| Compound | Space group | Case | Functional | Remark | Result |
|---|---|---|---|---|---|
| CoSSe | P213 | (001) face, 5.6 Å film | vdW-DF-cx | - | CBM depth below vacuum 4.48 eV |
| HfIn3Pd4 | I4/mmm | neutral antisite In on the Pd sublattice, 32-atom cell, from the pure elements | r2SCAN+SOC | doubtful: it includes the strain energy of another functional's geometry | energy of formation 2.30 eV |
| Al5Cu2 | - | film, in (101) orientation,, about 8 Å thick, with Co for the outermost Cu | r2SCAN | doubtful | N(E) within ~0.2 eV of EF 0.334 states/eV per atom; largest local spin magnetic moment μ_spin 1.677 μ_B |
| GeHgSr2 | Fm-3m | (110) face, 13.6 Å film | PBEsol | - | γ_surf 0.64 J/m² |
| LaZn3Si | Fmm2 | - | HSE06 | - | atomic volume 19.1 Å³/atom |
| CrIr | P4/mmm | - | PBEsol | - | Fermi-surface average of vF 4.266 10⁵ m/s |
| AlC2Hf | P4/mmm | (110) face, 9.0 Å film | r2SCAN | - | γ_surf 1.33 J/m² |
| Co2Ni5Pd2 | C2/m | (100) face, 15.4 Å film | r2SCAN | - | γ_surf 2.59 J/m² |
| ZrWCoSi2 | I-4m2 | Nb substituting for W, 1 in 5 | PBEsol+DMFT | - | maximum PM-phase persistent d-shell moment 0.591 μ_B; largest instantaneous d-electron local moment 1.727 μ_B |
| V3Al | Cmmm | (010) surface, 6.4 Å film | PBEsol | - | γ_surf 2.17 J/m² |
| GeNi2SiTi2 | R3m | - | r2SCAN | - | cell length a 3.945 Å; unit cell dimension c 19.34 Å |
| AgCl2Li | I-42d | S dopant on a Cl site, 1 in 16 | HSE06 | - | energy of substitution 2.51 eV |
| N4Nb3Ta | Amm2 | neutral Nb vacancy (site 3 of 3), 24-atom cell, from the pure elements | r2SCAN | - | energy of formation 3.69 eV |
| CoIr2Zn | R3m | (11-20) face, 8.1 Å film | r2SCAN | doubtful | electron work function 4.45 eV |
| Ag4Cl5Na | I4/mmm | (100) face, 3.9 Å film | r2SCAN | - | mean distance to the closest neighbouring atom 2.598 Å; height difference between the highest and lowest nuclei in the film 2.474 Å; closest atom–atom distance 2.580 Å |
| Ag6CaGa4 | P-6m2 | - | PET-MAD-S 1.6 (machine-learned potential) | - | formation energy per atom -0.13 eV atom⁻¹ |